The (100) face of Mo3Mn3B4 (molybdenum manganese boride) (#38) (slab: large) was studied in r²SCAN, where its r2SCAN-calculated nitrogen adsorption energy ΔE_N equals -2.51 eV.
The (001) face of Zr2MoN2 (zirconium molybdenum nitride) (#129) (slab: large) was studied in r²SCAN, where its r2SCAN-calculated nitrogen adsorption energy ΔE_N equals 0.66 eV.
The (113) surface of Fe5Ni7 (P4/mmm) (slab: large) was studied in r²SCAN, where its r2SCAN-calculated nitrogen adsorption energy ΔE_N equals -0.43 eV, its r2SCAN-calculated oxygen adsorption energy ΔE_O equals -0.79 eV and its r2SCAN adsorption energy of N relative to that of O equals 0.363 eV.
The (0001) face of MoAlGe (molybdenum aluminum germanide) (#153) (slab: large) was studied in r²SCAN, where its r2SCAN-calculated nitrogen adsorption energy ΔE_N equals -0.93 eV, its r2SCAN-calculated oxygen adsorption energy ΔE_O equals -1.44 eV and its r2SCAN adsorption energy of N relative to that of O equals 0.511 eV.
The (131) surface of Mn5Al (Cmmm) (slab: large) was studied in r²SCAN, where its r2SCAN-calculated nitrogen adsorption energy ΔE_N equals -0.98 eV.
ordered HfGa1.5Al0.5 (#65) was studied in r²SCAN (remark: −1.11 eV on another face), where its r2SCAN-calculated nitrogen adsorption energy ΔE_N equals -1.50 eV.
Within r²SCAN, the (001) face of MgFeIr intermetallic (#74) (slab: large) is found to have a r2SCAN-calculated nitrogen adsorption energy ΔE_N of -0.77 eV, a r2SCAN-calculated oxygen adsorption energy ΔE_O of -1.67 eV and a r2SCAN adsorption energy of N relative to that of O of 0.90 eV.
Within r²SCAN, the (001) surface of Ho2Ni2Al (Immm) is found to have a r2SCAN-calculated nitrogen adsorption energy ΔE_N of -1.64 eV.
Within r²SCAN, the (102) face of Hf2MoTl intermetallic (#123) (slab: large) is found to have a r2SCAN-calculated nitrogen adsorption energy ΔE_N of -3.05 eV.
The (001) surface of Mo2CuP (C2/m) (slab: large) was studied in r²SCAN, where its r2SCAN-calculated nitrogen adsorption energy ΔE_N equals -1.89 eV, its r2SCAN-calculated oxygen adsorption energy ΔE_O equals -1.55 eV and its r2SCAN adsorption energy of N relative to that of O equals -0.349 eV.
Ti3CO2 (Fddd) was studied in r²SCAN, where its r2SCAN-calculated nitrogen adsorption energy ΔE_N equals -0.56 eV.
Within r²SCAN, NiGe2 (Cmce) is found to have a r2SCAN-calculated nitrogen adsorption energy ΔE_N of 0.77 eV.